DFT results

Compound & Space group & Case & Theory & Result \\
\hline
NaPtGa$_2$ & Pnma & (0 1 1) surface & r2SCAN+rVV10 & work function φ 3.12 eV \\
CaYGaGeO$_6$ & Pm & - & r2SCAN+rVV10 & crystal density 5.74 g/cm^3; E$_{hull}$ (compound itself excluded from the hull) 47 meV/atom; cohesive energy 5.89 eV atom⁻¹ \\